Computed values

We ran r²SCAN on Nb2Os (I4/mmm) and found that its formation energy is -0.23 eV per atom.

When ZnAu2O4 (Fddd) is calculated with r²SCAN, the volume is 13.7 Å³ per atom.

We ran r²SCAN on AcBiNb2O8 (C2) and found that its static dielectric constant is 49.5.

When Sr2CuO2Cl (R-3m) is calculated with r2SCAN, Reuss's bound at 300 K, the Reuss bulk modulus at 300 K by r2SCAN is 52.7 GPa.

We ran r2SCAN+rVV10 on Li10MgSn6F36 (P312) and found that its net magnetic moment is 0.00 μB per atom.

When Tl5Te3 (I4/mcm) is calculated with r2SCAN+rVV10, from the Fermi surface, the mean plasma frequency is 2.34 eV.

We ran r²SCAN on Pt5AgP (P4/mmm) and found that its density is 17.04 g/cm³, its energy above competing phases is 22 meV/atom, its cohesive energy is 5.17 eV/atom and its states at Fermi level is 0.72 per eV per atom.

When Li8Ca3MgF16 (Pmm2) is calculated with r²SCAN, the net magnetic moment is 0.00 μB per atom.